compound  symmetry  method  result
monoclinic potassium chlorate  -  r2SCAN meta-GGA  EFG V_zz (K) -1.00 ×10²¹ V/m²; K quadrupolar asymmetry parameter η_Q 0.58; magnitude of C_Q(K) 1.45 MHz; maximum potassium nuclear quadrupole resonance (NQR) frequency 0.765 MHz; EFG V_zz (Cl) -28.1 ×10²¹ V/m²; Cl quadrupolar asymmetry parameter η_Q 0.01
Ca1 Ga1 S4 Sc1  Imma, orthorhombic  r2SCAN meta-GGA  mean atoms-in-molecules (AIM) basin volume for Ca 12.4 Å³; mean atoms-in-molecules (AIM) basin volume for Sc 10.4 Å³; mean atoms-in-molecules (AIM) basin volume for Ga 13.1 Å³; mean atoms-in-molecules (AIM) basin volume for S 29.3 Å³